| crystal | space group | system | functional | remark | result |
|---|---|---|---|---|---|
| gas-phase dissociative electron attachment e⁻ + InH2(SiMe3) → InH(SiMe3) + H⁻ | - | - | PBE0-D3(BJ)//ωB97X-D3(BJ) | not checked against measurements | thermodynamic threshold (T = 0 K) 2.24 eV |
| hexagonal La2O3 | P-3m1 | interstitial Ni | r2SCAN | a lower state may be missing | number of unpaired spins in charge state +4 0.0; number of unpaired spins in charge state +3 1; number of unpaired spins in charge state +2 2; number of unpaired spins in charge state +1 1; number of unpaired spins in charge state 0 0.0; number of unpaired spins in charge state -2 0.0 |
| low-density amorphous InGaZnO4 (4.75 g/cm³) | - | O atom (bonded to 2 Ga and 1 Zn; 2.81 Å from the defect) at interstitial H (charge -1; as a hydroxyl; nearest metals Zn at 2.5 Å, In at 2.9 Å, Ga at 3.3 Å, Ga at 3.4 Å and Zn at 3.6 Å) | r2SCAN | such values missed their lab check; a learned potential made the glass; it may ionize in a larger cell; metals trap two of the electrons, and in HSE06 such forms are almost never as stable as charge +1 | ¹⁷O quadrupole coupling C_Q (eQV_zz/h) 5.50 MHz; ηQ 0.41 |
| reaction Ru(tmm)(CO)3(g) + SiH3N(CH3)2(g) → RuSi(s) + CH3NCH2(g) + 4/3 CH3CCH(g) + 3 CO(g) + 7/3 H2(g) | - | tmm: trimethylenemethane | r2SCAN+rVV10//rev-vdW-DF2 | this method missed its lab check, putting depositions too far uphill | electronic reaction energy ΔEr 4.88 eV; reaction free energy ΔG(T = 200 °C, pi = 1 bar for each gas) 0.49 eV; reaction free energy ΔG(T = 300 °C, pi = 1 bar for each gas) -0.31 eV; reaction free energy ΔG(T = 400 °C, pi = 1 bar for each gas) -1.11 eV |
| TiN | Fm-3m | Si on N's site | r2SCAN | - | q_Bader(Si) -1.19 e; μ(Si) 0.0 Bohr magnetons; trace of the relaxation volume tensor 12.4 Å3; closest Si-Ti contact 2.28 Å |
| a-SiO2 slab with 4.1 surface OH per nm² | - | reaction [C2H3O2]* + Mo(CO)6 → [C2H3O2]Mo(CO)5* + CO at a full inhibitor layer of acetic acid (bound by AcOH + OH* → C2H3O2* + H2O; 3.4 per nm²), less one molecule per cell,, slab cell with a surface area of 1.45 nm² | optB88-vdW//r2SCAN+rVV10 | not checked against measurements; one patch of a glass that a learned potential made; the slab has a lower form | transition-state energy referenced to the reactants at infinite separation 0.66 eV; Ea from the adsorbed state 1.43 eV; adsorbed-product state energy with respect to the isolated reactants 0.05 eV; ΔEr for non-interacting reactants going to non-interacting products 0.31 eV |
| hydrogen-terminated Si(001)-2×1 surface with SB steps in the non-rebonded configuration | - | reaction H* + H* → H2(g) (recombinative desorption) at two neighbouring atoms of a step's edge (Si-H and Ge-H), lateral cell area of 4.73 nm² | rev-vdW-DF2//r2SCAN+rVV10 | r2SCAN+rVV10 missed its lab check on barriers; a spin crossing wasn't calculated; a state with two lone dangling bonds may have a lower, spin-polarized form; includes a rearrangement after desorption | overall energy barrier including desorption (largest rise from any state to a later one) 1.94 eV |
| MnP-type PtSi(010) / 7.5 O atoms nm⁻² / MnP-type PtSi(010) | - | layers listed bottom to top, close-packed directions aligned | PBEsol+SOC + Landauer transport | the same calculation in r2SCAN missed its lab check on sharp joins of pure metals; an idealized interface; a lower structure may exist | AR 4.19 fΩ m²; R̄ 62.8 %; ballistic Landauer conductance per unit area 0.1500 ×10¹⁵ S/m² |
| elementary step MoF6* + Si* → MoF5* + SiF* on Mo(110) | - | - | RPBE//rev-vdW-DF2 | an adsorbed state has a lower form, perhaps behind a barrier; only an estimate, as no saddle converged; further bonds break past the saddle | activation energy Ea (reference: reactants adsorbed separately) 0.43 eV |
| MoSi2 | I4/mmm | randomly placed B atoms on Si sites, 3.2 per 100 lattice sites, or 5% of the Si sites | PBEsol | - | closest B···B contact 2.76 Å; closest B···Mo contact 2.47 Å; closest B···Si contact 2.39 Å; closest Mo···Mo contact 3.10 Å; closest Mo···Si contact 2.51 Å; closest Si···Si contact 2.53 Å |
| ZnO:Li,In (4.17 and 4.17 cat%, respectively), layered hexagonal structure with the layers fixed flat | - | stress-free, Zn44Li2In2O48 SQS supercell, one configuration | PBEsol | not checked against measurements | unit-cell dimension a 3.422 Å; lattice constant c 4.493 Å |
| the reaction CH2CHCHO* → CH2CHCO* + H* on Ru(0001) | - | - | rev-vdW-DF2 | not checked against measurements | reaction energy relative to isolated adsorbed species, without coadsorbate interactions -0.35 eV |
| amorphous InGaZnO_x (In/Ga/Zn molar ratio 4/1/1) | - | O atom (bonded to 4 In; 2.54 Å from the defect) (the lower in coupling of 2 such) at interstitial H (charge -1; as H on metal; nearest metals In at 1.7 Å, In at 2.1 Å, In at 3.1 Å, Ga at 3.2 Å and Ga at 3.4 Å) | LAK on r2SCAN geometries | such values missed their lab check; a learned potential made the glass; usually not the lowest form at this charge | ¹⁷O quadrupole coupling C_Q (eQV_zz/h) -1.26 MHz |
| CoCl2* + Al* → CoCl* + AlCl* on CoAl(110) (mixed Al/Co termination) | - | - | harmonic transition-state theory on r2SCAN+rVV10//rev-vdW-DF2 | the same calculation in rev-vdW-DF2 missed its lab check on barriers; the energy of spin polarization is rev-vdW-DF2's; the program warned about an electronic state; the saddle is only one stage's, and another may be higher; DFT didn't follow the whole path; the slab's lower magnetic state isn't used | common logarithm of the rate constant of the back reaction in s⁻¹ per site, at 300 °C and unit coverages 2.7 |
| atomic Si adlayer on Co(0001) | - | lateral cell area: 0.85 nm² | rev-vdW-DF2 | lies above a mixture of thinner and denser layers in rev-vdW-DF2 | electron work function at a surface coverage of 4.7 nm⁻² 5.07 eV; mean Bader partial charge summed over each adsorbate, at 4.7 adsorbates per square nanometer 0.19 e; electron work function at a surface coverage of 7.1 nm⁻² 4.97 eV; mean Bader partial charge summed over each adsorbate, at 7.1 adsorbates per square nanometer 0.20 e; electron work function at a surface coverage of 9.4 nm⁻² 4.95 eV; mean Bader partial charge summed over each adsorbate, at 9.4 adsorbates per square nanometer 0.16 e |
| an isolated pair of neutral Be and Sc atoms | - | lowest electronic state found, spin-unrestricted | scalar-relativistic Hartree-Fock | unlike r2SCAN's | net number of unpaired spins at a separation of 1.4 Å 3; net number of unpaired spins at a separation of 1.5 Å 3; net number of unpaired spins at a separation of 2 Å 1; net number of unpaired spins at a separation of 2.2 Å 1 |